r²SCAN shifted to the HSE06 gap + SOC run on CsBiHgCl6 [P312] finished: static index of refraction (electronic only) = 1.84, high-frequency relative permittivity = 3.37, optical constant n at 589 nm = 1.90, birefringence in the long-wavelength limit = 0.017, Δn at 589 nm = 0.023, V-number = 18
r²SCAN+U shifted to the HSE06 gap run on lithium nickel oxide LiNi2O4 [Imma] finished: static index of refraction (electronic only) = 2.57, high-frequency relative permittivity = 6.58, optical constant n at 589 nm = 2.86, birefringence in the long-wavelength limit = 0.175, Δn at 589 nm = 0.111, direct absorption onset at α = 1 μm⁻¹ = 2.43 eV
r²SCAN+rVV10 shifted to the HSE06 gap run on AuBrSe [Pnma] finished: static index of refraction (electronic only) = 3.18, high-frequency relative permittivity = 10.1, optical constant n at 589 nm = 4.60, birefringence in the long-wavelength limit = 0.295, Δn at 589 nm = 0.391, direct absorption onset at α = 1 μm⁻¹ = 1.66 eV
r²SCAN+rVV10 shifted to the HSE06 gap run on thallium cerium yttrium sulfide Tl2CeYS4 [P2/m] finished: static index of refraction (electronic only) = 2.38, high-frequency relative permittivity = 5.67, optical constant n at 589 nm = 2.49, birefringence in the long-wavelength limit = 0.034, Δn at 589 nm = 0.037, direct absorption onset at α = 1 μm⁻¹ = 2.57 eV
r²SCAN+rVV10 shifted to the HSE06 gap run on NdYNBr3 [C2/m] finished: static index of refraction (electronic only) = 2.07, high-frequency relative permittivity = 4.28, optical constant n at 589 nm = 2.14, birefringence in the long-wavelength limit = 0.061, Δn at 589 nm = 0.072, V-number = 22
r²SCAN+U shifted to the HSE06 gap run on calcium magnesium titanium oxide CaMg14TiO16 [P4/mmm] finished: static index of refraction (electronic only) = 1.77, high-frequency relative permittivity = 3.13, optical constant n at 589 nm = 1.79, birefringence in the long-wavelength limit = 0.020, Δn at 589 nm = 0.029, direct absorption onset at α = 1 μm⁻¹ = 3.34 eV
r²SCAN shifted to the HSE06 gap run on Bi6TcO12 [P-1] finished: static index of refraction (electronic only) = 2.59, high-frequency relative permittivity = 6.69, optical constant n at 589 nm = 2.86, birefringence in the long-wavelength limit = 0.200, Δn at 589 nm = 0.409, direct absorption onset at α = 1 μm⁻¹ = 1.79 eV
r²SCAN+rVV10 shifted to the HSE06 gap run on KNaIn2Br8 [I-4m2] finished: static index of refraction (electronic only) = 1.74, high-frequency relative permittivity = 3.04, optical constant n at 589 nm = 1.79, birefringence in the long-wavelength limit = 0.089, Δn at 589 nm = 0.105, V-number = 23
r²SCAN+rVV10 shifted to the HSE06 gap run on C12H22O2 [P2_1] finished: static index of refraction (electronic only) = 1.60, high-frequency relative permittivity = 2.56, optical constant n at 589 nm = 1.62, birefringence in the long-wavelength limit = 0.041, Δn at 589 nm = 0.046, V-number = 55
r²SCAN+U shifted to the HSE06 gap run on zinc nickel tungsten oxide ZnNi2WO6 [R3] finished: static index of refraction (electronic only) = 2.21, high-frequency relative permittivity = 4.89, optical constant n at 589 nm = 2.29, birefringence in the long-wavelength limit = 0.077, Δn at 589 nm = 0.086, V-number = 19
r²SCAN+rVV10 shifted to the HSE06 gap run on C6H16FeN2O6P2 [P-1] finished: static index of refraction (electronic only) = 1.89, high-frequency relative permittivity = 3.58, optical constant n at 589 nm = 1.97, birefringence in the long-wavelength limit = 0.393, Δn at 589 nm = 0.499, V-number = 13
r²SCAN+rVV10 shifted to the HSE06 gap run on Na2PuSbTe4 [P2/m] finished: static index of refraction (electronic only) = 3.07, high-frequency relative permittivity = 9.40, optical constant n at 589 nm = 3.74, birefringence in the long-wavelength limit = 0.393, Δn at 589 nm = 0.928, direct absorption onset at α = 1 μm⁻¹ = 1.93 eV
r²SCAN+rVV10 shifted to the HSE06 gap run on KAgYBr5 [C2/c] finished: static index of refraction (electronic only) = 1.83, high-frequency relative permittivity = 3.35, optical constant n at 589 nm = 1.88, birefringence in the long-wavelength limit = 0.029, Δn at 589 nm = 0.035, V-number = 26
r²SCAN shifted to the HSE06 gap run on B4H16LiSc [Ccc2] finished: static index of refraction (electronic only) = 1.60, high-frequency relative permittivity = 2.56, optical constant n at 589 nm = 1.62, birefringence in the long-wavelength limit = 0.024, Δn at 589 nm = 0.025, V-number = 37
r²SCAN+rVV10 shifted to the HSE06 gap run on C2H6CdCl2N10 [P2_1/c] finished: static index of refraction (electronic only) = 1.74, high-frequency relative permittivity = 3.02, optical constant n at 589 nm = 1.76, birefringence in the long-wavelength limit = 0.252, Δn at 589 nm = 0.265, V-number = 40
r²SCAN+rVV10 shifted to the HSE06 gap run on Ge3P3Rb [Pmc2_1] finished: static index of refraction (electronic only) = 2.83, high-frequency relative permittivity = 8.03, optical constant n at 589 nm = 3.21, birefringence in the long-wavelength limit = 0.250, Δn at 589 nm = 0.333, direct absorption onset at α = 1 μm⁻¹ = 2.28 eV
r²SCAN+rVV10 shifted to the HSE06 gap run on rubidium plutonium chloride Rb3PuCl7 [Cm] finished: static index of refraction (electronic only) = 1.72, high-frequency relative permittivity = 2.95, optical constant n at 589 nm = 1.84, birefringence in the long-wavelength limit = 0.057, Δn at 589 nm = 0.198, direct absorption onset at α = 1 μm⁻¹ = 2.20 eV
r²SCAN+rVV10 shifted to the HSE06 gap run on K2HoErTe4 [P2/m] finished: static index of refraction (electronic only) = 2.50, high-frequency relative permittivity = 6.23, optical constant n at 589 nm = 2.78, birefringence in the long-wavelength limit = 0.170, Δn at 589 nm = 0.302, direct absorption onset at α = 1 μm⁻¹ = 2.94 eV
r²SCAN shifted to the HSE06 gap run on potassium plutonium fluoride K2PuF7 [C2/c] finished: static index of refraction (electronic only) = 1.65, high-frequency relative permittivity = 2.72, optical constant n at 589 nm = 1.69, birefringence in the long-wavelength limit = 0.083, Δn at 589 nm = 0.097, V-number = 18
r²SCAN+rVV10 shifted to the HSE06 gap run on H3S2Tl [P-1] finished: static index of refraction (electronic only) = 2.18, high-frequency relative permittivity = 4.76, optical constant n at 589 nm = 2.31, birefringence in the long-wavelength limit = 0.314, Δn at 589 nm = 0.414, V-number = 11
r²SCAN shifted to the HSE06 gap run on Ca(HSeO3)2·H2O [P-1] finished: static index of refraction (electronic only) = 1.72, high-frequency relative permittivity = 2.96, optical constant n at 589 nm = 1.74, birefringence in the long-wavelength limit = 0.073, Δn at 589 nm = 0.078, V-number = 44
r²SCAN+rVV10 shifted to the HSE06 gap run on As2O6S [P2_12_12] finished: static index of refraction (electronic only) = 1.83, high-frequency relative permittivity = 3.34, optical constant n at 589 nm = 1.86, birefringence in the long-wavelength limit = 0.105, Δn at 589 nm = 0.116, V-number = 38
r²SCAN+rVV10 shifted to the HSE06 gap run on indium aluminum telluride InAl4Te7 [Pmn2_1] finished: static index of refraction (electronic only) = 3.07, high-frequency relative permittivity = 9.43, optical constant n at 589 nm = 2.65, birefringence in the long-wavelength limit = 0.035, Δn at 589 nm = 0.270, direct absorption onset at α = 1 μm⁻¹ = 0.61 eV
r²SCAN shifted to the HSE06 gap run on EuO4PRb [Pnma] finished: static index of refraction (electronic only) = 1.70, high-frequency relative permittivity = 2.87, optical constant n at 589 nm = 1.72, birefringence in the long-wavelength limit = 0.012, Δn at 589 nm = 0.012, V-number = 46